compound; space group; system; method; remark; result
NiCl2; P6_3mc, No. 186; isolated sheet, 1 monolayer; rVV10; -; "direction-averaged hole mass mh (harmonic mean) 0.885 mₑ; maximum spin magnetic moment on a single atom 1.490 Bohr magnetons"
ZrNi2Al5; I4/mmm; W substituting for Zr, 1 in 5; PET-OMAD-S (machine-learned potential); -; substitution energy E_sub 2.00 eV
InAl7P3As5; Cm, No. 8; neutral missing arsenic atom (site 3 of 5), 48 atoms per supercell; DFT-LDA; -; "calculated width of the largest electronic gap close to EF 0.659 eV; calculated HOMO-LUMO gap 0.000 eV"
Ag2CdSiSeTe3; P1, No. 1; -; GGA-PBEsol; -; ΔEf -0.16 eV/atom
YVN2 (11-20) surface; P6_3/mmc, No. 194; d_slab = 7.7 Å; r²SCAN; doubtful; "nearest-neighbor distance averaged over all atoms 2.061 Å; separation of the film's two opposite outermost atomic planes 6.661 Å; minimum interatomic distance 1.869 Å"
Co4PtAl5; P4/mmm, No. 123; neutral missing cobalt atom (site 2 of 2), 40 atoms per supercell; r2SCAN+rVV10; -; density of states within about 0.4 eV of the Fermi energy 0.372 states/eV per atom
CuHg2BSe3S; P1, No. 1; -; r²SCAN; -; mixing energy relative to CuHg2BS4 and CuHg2BSe4 in the I-4 structure -0.243 meV atom⁻¹
GaS; R-3m, No. 166; lithium-on-sulfur substitution, substitution level 1/14; HSE06+D3(BJ); doubtful; "net spin magnetization integrated over the cell 0.500 Bohr magnetons; maximum spin magnetic moment on a single atom 0.052 Bohr magnetons"
RbLi2F3 (100) surface; Immm, No. 71; d_slab = 7.7 Å; HSE; -; conduction band minimum below the vacuum level 0.77 eV
IrCuZnGa; I-4m2; (100) surface, 9.5 Å film; GGA-PBEsol; -; density of states within about 0.2 eV of the Fermi energy 0.357 states/eV per atom
CdSn4Se5; -; (001) surface slab, parent-cubic {100} orientation, with a thickness of about 15 Å; r²SCAN; -; calculated band gap 0.00 eV
LaPtAs (110) surface; I4_1md, No. 109; d_slab = 5.9 Å; r²SCAN; -; ionization energy 3.67 eV